Computed values

Cu (copper) [#225], cleavage along a (111) plane doped with Ca at Cu sites, 4.52 Ca per nm² or 1 per 4 primitive cells of the plane, neutral cell, cut between atomic planes 2.06 Å apart
functional: r2SCAN+rVV10 on r2SCAN geometries
remark: not checked against measurements
change in the rigid work of separation per Ca atom (from the pure crystal's): -0.93 eV
peak traction (in rigid separation, estimated at r2SCAN's peak opening): 18.6 GPa
relative change in the peak traction (from the pure crystal's, estimated at r2SCAN's peak opening): -22.7 %